When Ge3Hf3N8 (#9) is calculated with DFT-r2SCAN, the atomic volume is 14.5 Å3/atom.